{"formula": "gaseous EtCpH", "case": "name: 1-ethylcyclopentadiene", "xc": "binary-encounter-Bethe (BEB) theory on G0W0 levels//ωB97X-D3(BJ)", "remark": "this method missed its lab check", "maximum total electron-impact ionization cross section [Å²]": 18.4}
{"formula": "gaseous SiMe3(SH)", "case": "name: trimethyl(sulfanyl)silane", "xc": "binary-encounter-Bethe (BEB) theory on G0W0 levels//ωB97X-D3(BJ)", "remark": "this method missed its lab check", "maximum total electron-impact ionization cross section [Å²]": 17.4}
{"formula": "gaseous HCO", "case": "name: formyl radical", "xc": "binary-encounter-Bethe (BEB) theory on G0W0 levels//ωB97X-D3(BJ)", "remark": "this method missed its lab check", "maximum total electron-impact ionization cross section [Å²]": 3.59}
{"formula": "gaseous SiMe2(NCO)", "case": "name: (isocyanato)dimethylsilicon", "xc": "binary-encounter-Bethe (BEB) theory on G0W0 levels//ωB97X-D3(BJ)", "remark": "this method missed its lab check", "maximum total electron-impact ionization cross section [Å²]": 14.2}
{"formula": "gaseous GaH2(OH)", "case": "name: dihydrido(hydroxo)gallium", "xc": "binary-encounter-Bethe (BEB) theory on Hartree-Fock orbitals with an ωB97M-V threshold", "remark": "this method missed its lab check", "maximum total electron-impact ionization cross section [Å²]": 5.41}
{"formula": "gaseous BBr3(SMe2)", "case": "name: tribromo(dimethyl sulfide)boron", "xc": "binary-encounter-Bethe (BEB) theory on G0W0 levels//ωB97X-D3(BJ)", "remark": "this method missed its lab check", "maximum total electron-impact ionization cross section [Å²]": 25.3}
{"formula": "gaseous CrO2Cl(NH2)", "case": "name: amidochlorodioxochromium", "xc": "binary-encounter-Bethe (BEB) theory on G0W0 levels//ωB97X-D3(BJ)", "remark": "not checked against measurements", "maximum total electron-impact ionization cross section [Å²]": 12.3, "electron energy E_max at peak ionization cross section [eV]": 86}
{"formula": "gaseous Al(tBu)3", "case": "name: tris(tert-butyl)aluminium", "xc": "binary-encounter-Bethe (BEB) theory on G0W0 levels//ωB97X-D3(BJ)", "remark": "this method missed its lab check", "maximum total electron-impact ionization cross section [Å²]": 39.9}
{"formula": "gaseous Ga(OAc)", "case": "name: (acetato)gallium", "xc": "binary-encounter-Bethe (BEB) theory on Hartree-Fock orbitals with an ωB97M-V threshold", "remark": "this method missed its lab check", "maximum total electron-impact ionization cross section [Å²]": 9.73}
{"formula": "gaseous MoO2(Me-amd)", "case": "name: (N,N'-dimethylacetamidinato)dioxomolybdenum", "xc": "binary-encounter-Bethe (BEB) theory on G0W0 levels//ωB97X-D3(BJ)", "remark": "not checked against measurements", "maximum total electron-impact ionization cross section [Å²]": 23.1, "electron energy E_max at peak ionization cross section [eV]": 80}
{"formula": "gaseous FeI(CO)4", "case": "name: tetracarbonyliodoiron", "xc": "binary-encounter-Bethe (BEB) theory on G0W0 levels//ωB97X-D3(BJ)", "remark": "not checked against measurements", "maximum total electron-impact ionization cross section [Å²]": 20.2, "electron energy E_max at peak ionization cross section [eV]": 88}
{"formula": "gaseous Si(NHtBu)", "case": "name: (tert-butylamido)silicon", "xc": "binary-encounter-Bethe (BEB) theory on Hartree-Fock orbitals with an ωB97M-V threshold", "remark": "this method missed its lab check", "maximum total electron-impact ionization cross section [Å²]": 16.5}